Computed values

hybrid DFT (HSE06) gives the LiSb$_3$O$_4$Cl$_2$(110) surface (space group Amm2) (5.6 Å film) (remark: doubtful: the cell's symmetry or starting geometry may have kept it from a lower structure) a calculated band gap of 3.14 eV. DFT (r2SCAN) gives the Ni$_4$Pd(110) surface (space group I4/mmm) (9.0 Å film) a magnetic moment of 0.68 μB/atom. DFT (LDA) predicts that an Y dopant on a Ti site ($\mathrm{Y_{Ti}}$) in ilmenite nickel titanate (1 in 8) (remark: not the ground state) has a net spin moment of the cell of 15.01 μB and a largest spin moment on one atom of 1.469 μB. MS0 predicts that a neutral Mg monovacancy ($\mathrm{V_{Mg}}$) in magnesium germanium phosphide (space group P$\bar{4}$m2) (32-atom cell, from the pure elements) has a formation energy of 3.97 eV. OFR2 gives the Al$_3$CuRh$_2$(101) surface (space group P4/mmm) (11.2 Å film) a density of states within about 0.2 eV of the Fermi level of 0.409 states/eV per atom. DFT (PBEsol) gives a Mg dopant on an In site ($\mathrm{Mg_{In}}$) (site 2 of 2) in GaIn$_2$ScN$_4$ (space group R3m) (1 in 8) a substitution energy of -1.24 eV. hybrid DFT (HSE06) gives the InPt$_2$Ba(10$\bar{1}$0) surface (space group P6$_3$/mmc) (8.0 Å film) (remark: doubtful) a density of states within about 0.2 eV of the Fermi level of 0.564 states/eV per atom. rev-vdW-DF2 predicts that Nb5Ge2Sb (space group Fmmm) has a density of states within about 0.4 eV of the Fermi level of 0.590 states/eV per atom. DFT (PBEsol) predicts that Ga$_3$Ni$_2$Ca$_2$ (space group C2/m) has a volume of 17.8 Å³/atom. DFT (r2SCAN) predicts that Pt$_4$Sr$_3$BaTe$_4$ (space group C2/m) has a shear modulus (Hill average) of 26.79 GPa, a Young's modulus (Hill average) of 70.77 GPa, an energy of mixing from BaPtTe and SrPtTe in the P63/mmc structure of 4.736 meV/atom, a Poisson's ratio (Hill average) of 0.321, a longitudinal speed of sound in a polycrystal of 3.437 km/s and a transverse speed of sound in a polycrystal of 1.766 km/s. DFT (PBEsol) gives Ni substituting for Co in Co3CuS8 (space group R-3) (1 in 6) a lattice constant a of 7.766 Å, a lattice constant c of 9.465 Å, a mean distance from the doped site to its 6 nearest neighbours of 2.312 Å and a change in volume per atom of 1.140 %. PBEsol+SOC gives a Mo dopant on a Mg site ($\mathrm{Mo_{Mg}}$) in rock-salt magnesium selenide (space group Fm$\bar{3}$m) (1 in 27) (remark: doubtful: the moment doesn't fit the electron count, so bands are partly filled on this k-mesh) a net spin moment of the cell of 2.743 μB, a largest spin moment on one atom of 2.130 μB and a largest orbital moment on one atom, in size of 0.071 μB.